Simulation summary

Q: What does RPBE//rev-vdW-DF2 give for the surface reaction NiHCl_ads + H_ads → NiCl_ads + H2_ads on Al-terminated NiAl(100) (remark: no saddle was found on the path; the top lies below the separated reactants or products)?
A: The E_max(proposed path) − ΣE(separately adsorbed reactants) is 0.98 eV.